DFT results

hexagonal Ti$_2$MoCu$_6$ (space group No. 191) | optB88-vdW | density of states N(E) averaged over approximately E$_F$ ± 0.2 eV: 0.445 states/eV per atom
tetragonal Al$_2$Se$_5$ (space group No. 87) | PBEsol+D3(BJ) | theoretical smallest valence-to-conduction band gap at the same k-point: 1.764 eV
beta-Sn (space group I41/amd), +2% biaxial strain in the (110) plane, other dimensions held | DFT (LDA) | softest optical mode frequency at q = 0 (negative if unstable): 44.74 cm⁻¹
kesterite CdAg$_2$SnS$_4$ | r2SCAN+rVV10 | ΔH$_f$: -0.50 eV per atom [experiment: CdAg2SnS4 (phase not stated): formation enthalpy -383.3 kJ/mol (298 K)]
monoclinic InAlS$_2$ (space group No. 15) | DFT-PBEsol | shear sound speed (polycrystalline): 1.781 km s⁻¹ | θ$_D$ from elastic constants: 207.3 K
trigonal PbAg$_2$Se$_2$ (space group No. 164) | DD-r2SCANH | theoretical smallest valence-to-conduction band gap at the same k-point: 0.990 eV
monoclinic Y$_2$H$_2$O$_2$SeS (space group No. 6) | DFT-PBEsol | ΔH$_f$: -2.02 eV per atom
rhombohedral VFe$_4$AlPb$_2$ (space group No. 166) | DFT-PBEsol (remark: without LO-TO splitting) | top zone-centre optical mode: 273 cm⁻¹